With r2SCAN+rVV10, we obtain for LiCuTe (P4/nmm, #129) a density of 5.85 g/cm³, an energy above competing phases of 36 meV/atom and a cohesive energy of 3.34 eV/atom.
Calculations on BaLu2O4 (Cmcm, #63) with DFT (r2SCAN) yield a density of 8.72 g/cm³, an energy above competing phases of 45 meV/atom and a cohesive energy of 6.68 eV/atom.
With DD-r2SCANH, we obtain for alpha-aluminium oxyhydroxide a calculated band gap of 9.87 eV.
Calculations on La5GeTe4 (I4/m, #87) with r2SCAN+rVV10 yield a shear modulus of 31 GPa and a Young's modulus of 79 GPa.
Calculations on Fe3InGe2 (P6/mmm, #191) with DFT (r2SCAN) yield a largest atomic moment of 2.34 μB, a magnetisation of 0.00 T, a size of the spin polarisation at Fermi level of 0.00 % and a lead of parallel spins over the best other order of -42 meV per magnetic atom.
With r2SCAN+rVV10, we obtain for MgTi3N4 (Pm-3m) an energy of formation of -1.84 eV per atom.
With hybrid DFT (HSE06), we obtain for PbZr8Ge7O32 (I-4, #82) (ISPIN = 1) a density of 6.38 g/cm³.
With PBE0, we obtain for CoAl24B7N32 (P1) a density of 3.30 g/cm³ and an energy above competing phases of 214 meV/atom.
Calculations on Ca_i in silicon dicarbodiimide (Pn-3m, #224) with r2SCAN, against HSE06's band edges yield a defect's donor level, below the conduction-band bottom of 2.35 eV, a defect's acceptor level, above the valence-band top of 4.36 eV and a defect's deepest level, from the nearer band edge of 2.77 eV.
Calculations on Na4TeO5 (P-1, #2) with r2SCAN+rVV10 for the defects, against the other code's G0W0 band edges yield a p-type doping limit above G0W0's valence-band top of 1.64 eV and a n-type doping limit below G0W0's conduction-band bottom of -0.11 eV.
With DFT (r2SCAN), we obtain for Pd2PtCd(131) surface (Cmmm, #65) a work function of 4.68 eV.
Calculations on V47WN24(111) surface (Cm, #8) with DFT (r2SCAN) yield a surface energy of 2.83 J/m².
With DFT (r2SCAN), we obtain for Nb3Ni2 (I4/mmm, #139) a bulk modulus of 192 GPa.
With r2SCAN+rVV10, we obtain for RbNd2CuS4(131) surface (Cmcm, #63) a surface energy of 0.70 J/m².
With DFT (r2SCAN), we obtain for Fe5Be (Cmmm, #65) a largest atomic moment of 2.72 μB, a magnetisation of 2.21 T, a size of the spin polarisation at Fermi level of 21 % and a lead of parallel spins over the best other order of 145 meV per magnetic atom.
With r2SCAN+rVV10, we obtain for Pb2CdO2I2 (C2/m, #12) a volume of 25.4 Å³ per atom.